Calculated properties

Q: What does r²SCAN + Landauer transport give for a 52.2°-misoriented bicrystal of CsCl-type NiAl with Al replaced by Ni at the asymmetric Σ75 (3 4̄ 0)/(2 1̄1 10) interface (lowest arrangement found, 1.63 antisite atoms per nm²) (remark: this method missed its lab check on pure metals' clean boundaries; may depend on the cell's size; may not be converged)?
A: The RA product is 0.746 fΩ m², the average electron reflection coefficient, incident from the (3 4̄ 0) grain is 43.2 %, the average electron reflection coefficient, incident from the (2 1̄1 10) grain is 43.7 % and the areal Landauer conductance is 0.5827 ×10¹⁵ S/m².